Simulation summary

r²SCAN gives interstitial hydrogen close to the interface of SiO2 with the (001) face of silicon (model 2) (Δz = 0.1 Å into Si from interface 1, 2 Si bonded in the +1 state, 1 Si in the -1 state) (remark: one site in one model; includes a wider rearrangement of the stack; its rebonding leaves an atom further out short of a bond; its depth differs with its charge; the same calculation in HSE06 missed its lab check) a U_eff (q = 0) of -0.15 eV.
r²SCAN gives interstitial C near the SiO2 interfaces with the +c and −c polar faces of 4H-SiC (interface model 3) (5.4 Å inside 4H-SiC at interface 2 with SiO2 (C face, (000-1)), bonds to 1 C plus 2 Si in the +2 charge state and to 4 Si in the -2 charge state) (remark: one site in one model; the same calculation in HSE06 missed its lab check) a U_eff (q = +1) of 0.69 eV and a U_eff (q = 0) of 1.23 eV.